Computed values

Within r2SCAN+rVV10, the 197Au Mössbauer spectrum of C18H20Au2N8 [P-1] is found to have a quadrupole splitting ΔE_Q of Au of -9.69 mm/s, an EFG V_zz (Au) of -91.3 ×10²¹ V/m² and an Au quadrupolar asymmetry parameter η_Q of 0.07.

The 193Ir Mössbauer spectrum of IrCr2C [P63/mmc] was studied in DFT (r2SCAN), where its quadrupole splitting ΔE_Q of Ir equals -1.43 mm/s, its EFG V_zz (Ir) equals -9.27 ×10²¹ V/m² and its Ir quadrupolar asymmetry parameter η_Q equals 0.06.

The 197Au Mössbauer spectrum of Cu2AgAu [Cm] was studied in DFT (r2SCAN), where its quadrupole splitting ΔE_Q of Au equals 0.75 mm/s, its EFG V_zz (Au) equals 6.66 ×10²¹ V/m² and its Au quadrupolar asymmetry parameter η_Q equals 0.61.

Within DFT (r2SCAN), the 197Au Mössbauer spectrum of AuSc4AsSe2 [P2/m] is found to have a quadrupole splitting ΔE_Q of Au of -2.05 mm/s, an EFG V_zz (Au) of -17.4 ×10²¹ V/m² and an Au quadrupolar asymmetry parameter η_Q of 0.85.